Computed values

Calculations on hexagonal Ti₄GaGeN₂ (P-6m2, No. 187) with v2-sregTM yield a DOS near E_F (about ±0.4 eV) of 0.487 states/eV per atom.
With HISS, we obtain for a (0001)-oriented hexagonal Au₂Ga₂Sn surface (P6₃/mmc, No. 194) (t_film = 12.8 Å) (remark: doubtful) a DOS near E_F (about ±0.2 eV) of 0.349 states/eV per atom.
Calculations on a (100)-oriented tetragonal In₃BiTe₄ surface (I4/mmm, No. 139) (t_film = 15.6 Å) with HSE06 hybrid DFT yield a DOS near E_F (about ±0.2 eV) of 0.455 states/eV per atom.
Calculations on tetragonal Ti₄Co₅Ag (P4/mmm, No. 123) with HSE06 hybrid DFT yield a calculated VBM–CBM gap of 0.00 eV.
Calculations on rhombohedral Cd₄HgS₄Se (R3m, No. 160) with HSE06 hybrid DFT yield a formation energy of -0.67 eV/atom.
Calculations on tetragonal Cs₄PtO₄ (I4/m, No. 87) with DFT (PBEsol) yield a DOS near E_F (about ±0.2 eV) of 1.083 states/eV per atom, a Voigt–Reuss–Hill shear modulus of 7.65 GPa, a VRH Young's modulus of 20.68 GPa, an elastic tensor component C11 of 38.95 GPa, an elastic tensor component C12 of 13.29 GPa and an elastic tensor component C13 of 15.61 GPa.
Calculations on a neutral manganese antisite on the yttrium site in monoclinic BaYMnS₄ (P2₁/m, No. 11) (supercell size: 28 atoms, reference: pure elements) with BEEF-vdW (remark: doubtful: it includes the strain energy of another functional's geometry) yield a defect formation enthalpy ΔH_f of 4.54 eV.
Calculations on a (100) film of SrPdAl3 (about 13 Å thick, with Sn for the outermost Al) with DFT (PBEsol) yield a calculated VBM–CBM gap of 0.00 eV.
Calculations on the (100) surface of LaIr2GeP (P4/nmm) (6.2 Å film) with HSE06 hybrid DFT yield a calculated VBM–CBM gap of 0.00 eV.
Calculations on cadmium substituting for manganese in B2 NiMn (Pm-3m, No. 221) (1 out of 16) with r2SCAN meta-GGA yield a DOS near E_F (about ±0.4 eV) of 0.462 states/eV per atom, a spin polarisation in the vicinity of the Fermi level of -33.47 %, a net spin magnetization integrated over the cell of 71.99 μB and a max. atomic spin moment m_s of 3.882 μB.
Calculations on a (100)-oriented tetragonal MoPtNi₂ surface (I4/mmm, No. 139) (t_film = 5.6 Å) with HSE06 hybrid DFT yield a calculated VBM–CBM gap of 0.00 eV.
With HSE06 hybrid DFT, we obtain for tetragonal Ba₄Mg₅Y (P4/mmm, No. 123) a DOS near E_F (about ±0.2 eV) of 0.688 states/eV per atom.
Calculations on a (101)-oriented tetragonal LaNi₄Zn₂ surface (I4/mmm, No. 139) (t_film = 11.7 Å) with HSE03 (remark: doubtful: it includes the strain energy of another functional's geometry) yield a surface formation energy of 1.40 J/m².
Calculations on selenium substituting for germanium in LiNbO3-type zinc metagermanate (1 out of 8) with MACE-MPA-0+D3(BJ) (machine-learned potential) yield a substitution energy E_sub of 3.91 eV.
With r2SCAN meta-GGA, we obtain for a (100)-oriented tetragonal LaAg₄Al₂ surface (I4/mmm, No. 139) (t_film = 3.5 Å) an average distance from each atom to its closest neighbor of 2.838 angstrom, a film thickness t from the outermost nuclear positions of 2.757 angstrom and a closest atom–atom distance of 2.731 angstrom.
Calculations on arsenic substituting for silicon (site 3 of 9) in monoclinic Sn₇Si₉ (Cm, No. 8) (1 out of 27) with TM (remark: doubtful: it includes the strain energy of another functional's geometry) yield a substitution energy E_sub of 0.09 eV.